First-principles data

| Compound | System | Method | Remark | Result |
|---|---|---|---|---|
| gas-phase dissociative ionization e⁻ + dmbd → CH3C(CH2)C(CH)CH3 + H⁺ + 2 e⁻ | parent molecule: 2,3-dimethyl-1,3-butadiene | ωB97M-V//ωB97X-D3(BJ) | - | thermochemical threshold Eth(0 K) 18.22 eV |
| elemental silicon-I | As(Si)-Sn(Si) associate, charge +1, atom: As with 3 Si at 2.40 Å and 1 Sn at 2.61 Å, part of the defect | HSE06 ΔSCF on r2SCAN geometries | such values missed their lab check; one k-point can split like atoms by about 0.3 eV | As 3d XPS chemical shift vs. As on the Si site (q = +1) -0.19 eV |
| gas-phase abstraction Rh(EtCp)(chd) + H → Rh(cyclo[C(CH2CH2)CHCHCHCH])(chd) + H2 | chd: 1,3-cyclohexadiene | ωB97X-D3(BJ) | - | reaction entropy change ΔS at 298 K and a pressure of 1 bar 23.8 J/(mol K); zero-point energy correction to the reaction enthalpy -13.4 kJ mol⁻¹ |
| N2* on Ru(0001) at an EtCp precoverage of 1.9 nm⁻² | cell cross-section 1.59 nm^2 | optB88-vdW//rev-vdW-DF2 | the same calculation in rev-vdW-DF2 missed its lab check on clean surfaces | binding energy to the surface (negative if bound) -0.86 eV |
| dissociation of adsorbed Ta(HCl)(NH2) to adsorbed Ta(NH2) and HCl on N-terminated ε-TaN(10-11) | - | optB88-vdW//rev-vdW-DF2 | the same calculation in rev-vdW-DF2 missed its lab check; freeing the products takes more than this barrier; the barrier may be far too high, as the path may not begin at the reactant's lowest pose; a reactant or product has no intact minimum; further bonds break past the saddle | reaction barrier measured from the adsorbed reactant 0.27 eV |
| boron interstitial at the Σ5 (310)[001] symmetric tilt GB in NiAl (CsCl structure type) | Γ = 1/0.78 atoms/nm² | r²SCAN | not checked against measurements | E_seg,min (bulk interstitial reference in NiAl, negative = bound) -3.61 eV |
| amorphous Si3N4 with 4.3×10¹⁴ cm⁻² NH2 and 4.3×10¹⁴ cm⁻² NH | reaction N-H* + SiH3(NSi2H6) → N-SiH3* + disilazane, simulation cell cross-section 1.16 nm² | optB88-vdW//r2SCAN+rVV10 | r2SCAN+rVV10 missed its lab check on barriers; its edge-sharing tetrahedra may be unusually reactive; one patch of a glass that a learned potential made; the slab has a lower form | transition-state energy relative to the adsorbed state 1.02 eV; transition-state energy referenced to the reactants at infinite separation 0.21 eV |
| the reaction MoO2Cl2* + H* → MoO2Cl* + HCl* on Mo(111) | - | harmonic transition-state theory on RPBE//rev-vdW-DF2 | probably too high; only an estimate, as no saddle converged; a reactant or product has no intact minimum | log₁₀(k1/s⁻¹), forward step, per site with θ = 1 for each adsorbed reactant, T = 200 °C -11.5; log₁₀(k1/s⁻¹), forward step, per site with θ = 1 for each adsorbed reactant, T = 300 °C -6.8; log₁₀(k1/s⁻¹), forward step, per site with θ = 1 for each adsorbed reactant, T = 400 °C -3.5 |